Computed values

compound & case & method & remark & result \\
\hline
Cl occupying the oxygen site in amorphous 1:1:2 In-Ga-Zn oxide & at an O site originally bonded to Zn at 1.98 Å, In at 2.11 Å, Zn at 2.13 Å, In at 2.21 Å & HSE06 & a learned potential made the glass; not checked against measurements; one site in one model; includes a lasting rearrangement of the glass & incorporation energy of ½Cl$_2$ into the O vacancy (initial charge +2, final charge +1, Fermi energy at the CBM, negative if exothermic) -2.08 eV \\
F-for-O substitution in amorphous Ga-Zn oxide with 1 Ga to every 1 Zn & mean over 3 sites with 1 Ga + 3 Zn around the replaced O & HSE06 & a learned potential made the glass; not checked against measurements & incorporation energy of ½F$_2$ into the O vacancy (initial charge 0, final charge +1, Fermi energy at the CBM, negative if exothermic) -4.09 eV; incorporation energy of ½F$_2$ into the O vacancy (initial charge +2, final charge +1, Fermi energy at the CBM, negative if exothermic) -5.14 eV \\
Cl-for-O substitution in amorphous In-Ga oxide with 1 In to every 5 Ga & at an O site originally bonded to Ga at 1.87 Å, Ga at 1.91 Å, Ga at 1.92 Å & HSE06 (relaxed in HSE06) & a learned potential made the glass; not checked against measurements; one site in one model; includes a lasting rearrangement of the glass & incorporation energy of ½Cl$_2$ into the O vacancy (initial charge 0, final charge +1, Fermi energy at the CBM, negative if exothermic) -1.66 eV; incorporation energy of ½Cl$_2$ into the O vacancy (initial charge +2, final charge +1, Fermi energy at the CBM, negative if exothermic) -1.40 eV \\
Cl occupying the oxygen site in amorphous 2:1:1 In-Ga-Zn oxide & at an O site originally bonded to Ga at 1.83 Å, Ga at 1.84 Å, Zn at 2.03 Å & HSE06 & a learned potential made the glass; not checked against measurements; one site in one model & incorporation energy of ½Cl$_2$ into the O vacancy (initial charge 0, final charge +1, Fermi energy at the CBM, negative if exothermic) -1.62 eV; incorporation energy of ½Cl$_2$ into the O vacancy (initial charge +2, final charge +1, Fermi energy at the CBM, negative if exothermic) -0.83 eV \\
Cl-for-O substitution in amorphous In-Zn oxide with 2 In to every 1 Zn & at an O site originally bonded to Zn at 1.87 Å, In at 2.04 Å, Zn at 2.05 Å & HISS & a learned potential made the glass; not checked against measurements; one site in one model; includes a lasting rearrangement of the glass & incorporation energy of ½Cl$_2$ into the O vacancy (initial charge 0, final charge +1, Fermi energy at the CBM, negative if exothermic) -2.23 eV; incorporation energy of ½Cl$_2$ into the O vacancy (initial charge +2, final charge +1, Fermi energy at the CBM, negative if exothermic) -3.89 eV \\
F-for-O substitution in amorphous In-Zn oxide with 1 In to every 1 Zn & at an O site originally bonded to Zn at 1.97 Å, In at 2.17 Å, In at 2.17 Å, In at 2.22 Å & DD-PBE0 & a learned potential made the glass; not checked against measurements; one site in one model & incorporation energy of ½F$_2$ into the O vacancy (initial charge +2, final charge +1, Fermi energy at the CBM, negative if exothermic) -5.19 eV \\